Calculated properties

## V2WSi6 (C222, no. 21)
r2SCAN-L results
density of states within about 0.2 eV of the Fermi level: 0.445 states/eV per atom

## TaZn3 (P-6m2, no. 187)
WC results
density of states within about 0.2 eV of the Fermi level: 0.525 states/eV per atom
mean Fermi velocity: 5.327 10⁵ m/s

## MgZr3N (Pm-3m, no. 221)
r2SCAN meta-GGA results
density of states within about 0.2 eV of the Fermi level: 0.448 states/eV per atom

## Hf2ZrVN4 (Pmmm)
TM results
remark: doubtful: the run may have ended in a false, metastable or unconverged electronic or spin state
density of states within about 0.2 eV of the Fermi level: 0.515 states/eV per atom
largest spin moment on one atom: 0.000 μB

## Sc3In2Al (P4/mmm, no. 123)
r2SCAN meta-GGA results
density of states within about 0.2 eV of the Fermi level: 0.763 states/eV per atom
Drude plasma energy (mean over directions): 3.559 eV
Drude plasma energy (in the basal plane): 3.698 eV
resistivity times mean free path, ρλ (mean over directions): 17.27 10⁻¹⁶ Ω m²
resistivity times mean free path, ρλ (in the basal plane): 15.91 10⁻¹⁶ Ω m²
resistivity times mean free path, ρλ (along c): 20.84 10⁻¹⁶ Ω m²

## BaYZn2Ge2 (P-3m1, no. 164), same cell size and shape as BaCaZn2Ge2
r2SCAN meta-GGA results
density of states within about 0.2 eV of the Fermi level: 0.589 states/eV per atom
Drude plasma energy (mean over directions): 2.891 eV
Drude plasma energy (in the basal plane): 3.420 eV
resistivity times mean free path, ρλ (mean over directions): 21.60 10⁻¹⁶ Ω m²
resistivity times mean free path, ρλ (in the basal plane): 15.93 10⁻¹⁶ Ω m²

## ordered BaZn0.5Cd0.5 (P4/mmm, no. 123), same cell size and shape as Ba2ZnIn
mBEEF results
density of states within about 0.2 eV of the Fermi level: 0.785 states/eV per atom
mean Fermi velocity: 5.202 10⁵ m/s

## W2RuPt (Pmmm)
HSE06 hybrid DFT results
density of states within about 0.2 eV of the Fermi level: 0.392 states/eV per atom
mean Fermi velocity: 7.122 10⁵ m/s